Calculated properties

crystal & space group & case & theory & remark & result \\
\hline
AlIn$_{3}$As$_{4}$ & P$\bar{4}$3m & interstitial Fe atom, ordered alloy & r²SCAN+rVV10 with HSE06 band edges & a lower state may be missing; a further charge may be stable & maximum stable charge state 2 e; lowest charge state that is stable 0.00 e \\
antipolar o-HfO$_{2}$ (Pbca) with 6.25% Y cation substitution compensated by 1.56% vacancies on the O sublattice & - & Hf$_{30}$Y$_{2}$O$_{63}$ SQS supercell, one configuration, matched to the polar phase's (001) plane at +3% biaxial strain, own lowest-energy orientation & HSE06 on r²SCAN+rVV10 geometries & not checked against measurements & calculated band gap (counting any defect levels) 5.43 eV \\
Si$_{2}$H$_{6}$ decomposition (Si$_{2}$H$_{6}$* → 2 SiH$_{3}$*) on Si-terminated Mo$_{3}$Si(110) predosed with 3.7 PF$_{3}$ per nm² & - & surface cell area 1.35 nm² & rev-vdW-DF2 & this method missed its lab check on clean surfaces' barriers; the layer rearranges into a higher form than its reference, and a lower one may exist; the saddle is mainly another motion than the bond's breaking; the clean surface's value is doubtful & ΔE$_{a}$,app (covered − clean), with gas-phase reference states 0.84 eV \\
BN & F$\bar{4}$3m & Mg substituting for B, total magnetic moment 1 μB for q = 0 and 0 μB for q = -1 & DD-r²SCAN & - & trap level E$_{t}$ − E$_{v}$ (-/0) 0.94 eV; trap depth E$_{c}$ − E$_{t}$ (-/0) 5.73 eV \\
interstitial H near the interface of orthorhombic HfO2(100) on amorphous SiO2 & - & 6.4 Å into the amorphous SiO2 from interface 1, bonded to 1 O at charge +1, bonded to 1 Si at charge -1 & TASK & one site in one model; its depth differs with its charge; the same calculation in HSE06 missed its lab check & defect charge transition energy (+1/-1) above the valence band edge of orthorhombic HfO$_{2}$ 3.57 eV \\
Si(OSiH$_{3}$)$_{2}$(SiH$_{3}$)-H cluster (model of silicon's native oxide) with its Si-H bond oxidized by HO$_{2}$⁻ in water & - & 3 more waters included explicitly, 1 mol dm⁻³ etchant, oxidation proceeds stepwise & r²SCAN-D4/SMD//B3LYP-D4 & this method missed its lab check; the change with temperature is unreliable & lg(k/s⁻¹) per bond from Eyring theory at 80 °C and c(etchant) = 1 mol/L 8.6 \\
antipolar o-Hf$_{0.5}$Zr$_{0.5}$O$_{2}$ (Pbca) with 3.12% Sr cation substitution compensated by 1.56% vacancies on the O sublattice & - & Zr$_{16}$Hf$_{15}$SrO$_{63}$ SQS supercell, one configuration, matched to the polar phase's (111) plane at -2% biaxial strain, own lowest-energy orientation & HSE06 on r²SCAN+rVV10 geometries & not checked against measurements & calculated band gap (counting any defect levels) 5.65 eV \\
ferroelectric LiNbO3 & R3c & Re on Nb's site & DFT (r2SCAN) & the spin is unsure & Re site-projected magnetic moment inside the PAW augmentation sphere, defect charge -1 2.23 μ_B \\
diffusion of W in the plane of the coincidence interface of Ir(111) with Si-terminated 3C-SiC(111) & - & 4:3 surface unit cells, twist angle 30°, in-plane strain in SiC of 1.9% and 1.9% & DFT-PBEsol & the same calculation in r2SCAN missed its lab check; an idealized interface & Q along [$\bar{1}$01] (formation + migration) 4.72 eV; Q along [1$\bar{2}$1] (formation + migration) 4.72 eV; minimum activation energy over directions, referenced to bulk diffusion -0.44 eV; difference between grain-boundary and bulk activation energies plus segregation energy (lowest-barrier direction) -0.51 eV \\
TiSi$_{2}$(001) (Strukturbericht C54, clean surface) & - & N atom (in C6H18N3Ti; bonded to 2 C and Ti) of reacted TiCp(NMe2)3 (split into C6H18N3Ti (on Si and Ti) and C5H5 (on Ti)), adsorbate coverage of 0.64 per nm² & RPBE ΔSCF on r²SCAN+rVV10 geometries & its lab check passed, but had no case like this; the thin slab distorts; the surface is metastable, as it has a lower form; other products may be lower; a charge-transfer final state, so the main line may lie higher & BE(N 1s) relative to the Fermi edge with single-line experimental calibration 397.86 eV \\
MgO & Fm-3m & F on O's site next to a vacancy of Mg, charge 0, spin 1/2, about C4v symmetry, nucleus: O with 6 Mg at 2.08 to 2.14 Å, 2.94 Å from the atom with the most spin, mean of 4 alike & hybrid DFT (HSE06) & HSE06, which gave the structure, may spread the hole too far & p-orbital spin population in the atom's PAW sphere 0.024 electrons \\
amorphous In-Ga-Zn oxide (In:Ga:Zn = 1:1:2) & - & In atom (neighbours O at 2.06, 2.09, 2.11, 2.17 and 2.19 Å; nearest metal Ga at 3.17 Å; 4.07 Å from the defect) at an O vacancy with one H 4.0 Å away (charge 0; as H on metal; the missing O was bonded to 2 In and 2 Zn; the metals nearest to the vacant site are Ga at 1.8 Å, In at 2.0 Å, Zn at 2.1 Å, Zn at 2.8 Å and Zn at 3.3 Å) & LAK on r²SCAN geometries & not checked against measurements; a learned potential made the glass; the isotropic part lacks core polarization; this form is never the stable one in HSE06 & ¹¹⁵In isotropic hyperfine coupling constant 51.3 MHz; weakest principal hyperfine coupling to the indium-115 nucleus 49.4 MHz; principal ¹¹⁵In hyperfine coupling constant of intermediate magnitude 49.6 MHz; largest-magnitude eigenvalue of the In-115 hyperfine matrix 55.0 MHz \\
otherwise adsorbate-free β2(2×4) InAs(001) & - & reaction CH3* + H* → CH4(g) (recombinative desorption) at a threefold atom at the trench's edge and the dimer atom that it bears (In-CH3 and As-H), 2.96 nm² surface cell & r²SCAN+rVV10 & not checked against measurements & net reaction energy to the desorbed, separated products -0.33 eV; E$_{rxn}$, adsorbed final state, no desorption -0.54 eV; product desorption energy 0.21 eV \\
amorphous In-Ga-Zn oxide (In:Ga:Zn = 2:1:3) & - & Zn atom (bonded to 4 O at 1.85 to 2.09 Å), defect-free, quenched sample 5 & DFT (r2SCAN) & such values missed their lab check; a learned potential made the glass & C_Q (e²qQ/h) of ⁶⁷Zn -31.7 MHz; quadrupole asymmetry parameter η 0.17 \\
HfO$_{2}$ & Pca2$_{1}$ & Al–Ta defect pair (Al$_{\mathrm{Hf}}$–Ta$_{\mathrm{Hf}}$), charge -1, spin 1/2, about C1 symmetry, nucleus: Hf with 7 O at 2.03 to 2.29 Å, 3.46 Å from the atom with the most spin & hybrid DFT (HSE06) & hardly checked against measurements for such a metal; the electron may be partly the host's own; the isotropic part lacks core polarization & A$_{iso}$(¹⁷⁷Hf) 9.07 MHz; dipolar ¹⁷⁷Hf hyperfine coupling constant T (A∥ = a$_{iso}$ + 2T) 0.34 MHz \\
beta-Si3N4 & P63/m & C on N's site next to a vacancy of N, on the N site with 3 Si neighbours at a mean 1.74 Å and the N site with 3 Si neighbours at a mean 1.74 Å, net spin 1 μB at charge -1 and 0 μB at charge -2, in a metastable form at charge -1 & DFT (r2SCAN) & the pair isn't bound at some charges; such energies were too low in their lab check & vertical PL energy, conduction band electron captured by the defect at q = -1 1.04 eV; vertical optical ionization energy, electron to the conduction band, initial charge state -2 2.89 eV; vertical PL energy, valence band hole captured by the defect at q = -2 2.10 eV; vertical photoionisation energy for hole release from charge state -1 3.94 eV \\
the reaction Hf(NH2)CpCl2* → HfCpCl2* + NH2* on Hf/N-terminated HfN(100) & - & - & harmonic transition-state theory on RPBE//rev-vdW-DF2 & - & log₁₀ of the forward rate constant k$_{f}$ (s⁻¹) at 200 °C 4.2; log₁₀ of the forward rate constant k$_{f}$ (s⁻¹) at 300 °C 5.8; log₁₀ of the forward rate constant k$_{f}$ (s⁻¹) at 400 °C 6.9; log₁₀(k_−1/s⁻¹), reverse step, per site with θ = 1 for each reacting adsorbate, T = 300 °C 9.2 \\
beta-Ga2O3 & C2/m & C on O's site next to Si on Ga's site, charge 0, spin 1/2, on the Ga site with 4 O at a mean 1.84 Å and the O site with 3 Ga at a mean 1.87 Å, about C1 symmetry, nucleus: O with 1 Si at 1.67 Å and 2 Ga at 2.01 to 2.06 Å, 2.8 Å from the atom with the most spin & hybrid DFT (HSE06) & - & p-orbital spin population in the atom's PAW sphere 0.017 electrons \\
SrF2(111) & - & reaction Sr* + 2 F* + Hdmae(g) → Sr vacancy + SrF(dmae)(g) + HF(g) (dmae = 2-dimethylaminoethoxide) at a top Sr atom (originally bonded to 7 F), 1.29 nm² cell & HSE06-D3(BJ)//r²SCAN+rVV10 & r2SCAN+rVV10 missed its lab check on which materials etch & overall reaction energy per atom removed 6.93 eV \\
zinc-blende ZnS(110) with a monolayer of H$_{2}$S (one per top-layer Zn) that is one-third dissociated to SH and H & - & C atom (in C2H6S; bonded to 2 H, C and S) of reacted EtSH (bonded to the surface, from which H2S came loose), adsorbate coverage of 0.82 per nm² & HSE06 ΔSCF on r²SCAN+rVV10 geometries & not checked against measurements; the surface is metastable, as it has a lower form; other products may be lower & carbon 1s core-level binding energy shift relative to C with 2 H, C and S neighbours in gaseous EtSH -1.08 eV \\
bare Ti(0001) surface & - & ordered monolayer of the thiol C6H6S (R-SH → RS* + ½ H2, R = phenyl), molecules packed at 4.49 per nm², 2 to a cell & rev-vdW-DF2 & this kind of calculation missed its lab check; r2SCAN+rVV10's magnetism here may be an artefact; a ring has leant over, and binds through its carbons; without spin, though the layer may be magnetic & film thickness from the topmost atom of the uncoated substrate to the topmost atom of the monolayer, ignoring hydrogen 4.1 Å \\
HBr adsorbed on Mo(321) precovered with 6.3 Br per nm² & - & 1.11 nm² cell & rev-vdW-DF2 & - & net adsorbate charge (Bader partitioning of the electron density) -0.01 e; ΔWF on adsorption 0.13 eV; harmonic ν$_{max}$ of the adsorbate 2430 cm-1 \\
clean W(110) surface & - & band of the C-H stretch of CH bonded to two C and W (the highest in wavenumber of 3 such; 2 modes per cell) at the reacting site after the step aniline → NHPh* + H* (aniline dissociates at a bond to H), cell area 1.1 nm² & r²SCAN+rVV10 & the product may have lower forms & average length of the bonds undergoing the stretching vibration 1.085 Å; Cartesian interatomic force constant along the bond 32.5 eV/Å² \\
clean (100) surface of germanium with p(2×2) ordering of buckled dimers & - & N atom (in C2H6N; bonded to 2 C, and to Ge of the surface) of the adsorbed product of the step Ta(NMe2)5 → Ta(NMe2)4* + NMe2*, adsorbate coverage of 0.78 per nm² & HSE06 ΔSCF on r²SCAN+rVV10 geometries & its lab check passed, but had no case like this; the product may have lower forms & N 1s core-level binding energy (CLBE, from the surface's pre-adsorption vacuum level, aligned to one measured peak) 402.81 eV \\
rutile SnO2 & P42/mnm & Zn on Sn's site, charge 0, spin 1, about C2v symmetry, nucleus: Sn with 6 O at 2.03 to 2.08 Å, 3.59 Å from the atom with the most spin, mean of 4 alike & hybrid DFT (HSE06) & a lower, rearranged state exists & Voronoi atomic spin population ρ -0.001 electrons \\
Ir(acac)3/purge/O$_{2}$/purge/NH$_{3}$/purge recipe for thermal ALD of Ir on Ir(111) & - & doses: 10 Pa for 2 s then 100 Pa for 10 s then 100 Pa for 10 s, with 5 s purges, acac: acetylacetonate & a mean-field microkinetic model on RPBE//rev-vdW-DF2 (worse than guessing on published processes) & this model missed its lab check; the model has no sink for the precursor's carbon, so any that stays limits growth; etching; that may be false, as this functional puts deposition too far uphill; not yet steady; etching may be this functional's error & net areal density of Ir atoms added per cycle at 200 °C -260 atoms/nm² \\
the reaction Rh(C2H4)2(acac)(g) + 43/6 O3(g) → Rh(s) + 7 CO2(g) + 2 CO(g) + 15/2 H2O(g) & - & acac: acetylacetonate & RPBE//rev-vdW-DF2 & this method missed its lab check, putting depositions too far uphill & electronic reaction energy ΔE$_{r}$ -53.07 eV; free energy change of the reaction at 200 °C, 1 bar of each gas -58.60 eV; free energy change of the reaction at 300 °C, 1 bar of each gas -59.78 eV; free energy change of the reaction at 400 °C, 1 bar of each gas -60.94 eV \\
aqueous oxidation of the Si-As bond of SiF3-AsH2 (a cluster model of arsenic-doped silicon) by HO2⁻ & - & 3 more waters included explicitly, 1 mol dm⁻³ etchant, oxidation proceeds stepwise & LC-ωPBE-D3(BJ)/SMD//B3LYP-D4 & this method missed its lab check; no saddle was found, so a constrained structure stands in for it; in ωB97M-V/SMD it lies below a neighboring minimum, so is no barrier from that side & ΔG‡(TS1) vs. separated reactants (Si–O formation, 25 °C) 23.2 kJ/mol \\
AuAl2 & Fm-3m & free-standing 0.48 nm diameter [100] nanowire, 6 atoms per repeat, as Al4Au2, 300 K, current along the wire & RPBE on rescaled r²SCAN geometries & not checked against measurements & conductance in the ballistic limit 2.97 G₀; area-normalized ballistic conductance 1.24 ×10¹⁵ S/m²; (G$_{bal}$/A)/(G$_{bal}$/A)_bulk 1.71; relative conductivity σ/σ$_{bulk}$ (constant-τ approximation, same τ for both) 1.33 \\
baddeleyite (ZrO$_{2}$) & - & N–Si defect pair (N$_{\mathrm{O}}$–Si$_{\mathrm{Zr}}$), charge +2, spin 1/2, on the O site with 3 Zr at a mean 2.09 Å, about C1 symmetry, nucleus: O with 3 Zr at 2.05 to 2.15 Å, 2.69 Å from the atom with the most spin & DD-PBE0 on HSE06 geometries & - & isotropic ¹⁷O HFCC -2.89 MHz; anisotropic ¹⁷O hyperfine coupling constant b (A∥ = a + 2b) -2.04 MHz; Voronoi atomic spin population ρ 0.011 electrons \\
parallel bilayer of CdI2-type ZnBr2 in AbC CaB stacking & - & stacking sequence read from the bottom up, capital letters denote anions & HSE06-D3(BJ) on r²SCAN+rVV10 geometries & not checked against measurements; sensitive to the layer spacing, which this method didn't relax & interlayer sliding energy measured from the AbC AbC registry 66.75 meV per unit cell \\
hydroxylated α-cristobalite SiO$_{2}$(101) (single silanols, 4.9 OH/nm²) & - & band of the Si-O stretch of OH bonded to Si (mixed with the bend of OH bonded to Si; motion of the slab's own bonds; the lower in wavenumber of 2 such; 2 modes per cell) at the reacting site before the step O-SiMe3* + AlMe2(OiPr) → O-AlMe(OiPr)* + SiMe4 (earlier: SiMe3(NMe2) binds at O-H and loses NMe2 as HNMe2), cell area 1.6 nm² & r²SCAN+rVV10 & such values missed their lab check in r2SCAN+rVV10 & lower end of the band's harmonic frequency range 897 cm-1; harmonic frequency ω of the band's highest-frequency mode 912 cm-1; harmonic infrared absorption frequency for surface-normal polarisation 909 cm-1; harmonic vibrational frequency (E ∥ surface) 903 cm-1 \\